Computed values

formula & case & theory & remark & result \\
\hline
wurtzite AlN with 4.17% B on the cation sublattice & (0001) layer biaxially strained by +1%, one Al46B2N48 quasirandom cell, no configurational averaging & HSE06 on r2SCAN+rVV10 geometries & this method missed its lab check & calculated band-gap energy (counting any defect levels) 5.5 eV \\
W at the Σ19 (116)[1-10] symmetric tilt grain boundary in bcc Mo & Mo-site substitution, d = 2.7 Å from the GB plane, GB area per solute 0.61 nm² & r2SCAN & this method missed its lab check & energy change on moving the solute from a substitutional site in bulk Mo to the segregation site 0.03 eV \\
gaseous disilazane & - & ωB97M-V//ωB97X-D3(BJ) & - & ΔE for cation relaxation from the neutral equilibrium structure -0.47 eV \\
originally pristine wurtzite-type ZnO(10-10) surface carrying 17.9 H adatoms per nm² & removal of one surface atom as H2O(g), in-plane supercell area: 1.34 nm2 & RPBE//r2SCAN+rVV10 & not checked against measurements; a rebuilt layer, which a real surface needn't reach; an upper bound & removal energy at the easiest site found, with any ligands taken from the surface 0.19 eV \\